PBEsol+D3(BJ) predicts that SrN6 (P21/m) has a calculated band-gap energy of 3.83 eV.

DFT-r2SCAN predicts that Ti6RuBi (Pm-3) (at 6 GPa) has a calculated band-gap energy of 0.00 eV.

BEEF-vdW predicts that Mo<sub>2</sub>N<sub>2</sub>SiW (P4mm, No. 99) has a calculated band-gap energy of 0.00 eV.

DFT (LDA) predicts that Ga<sub>2</sub>SSb<sub>2</sub>Te<sub>5</sub> (Cm, No. 8) has a calculated band-gap energy of 0.00 eV.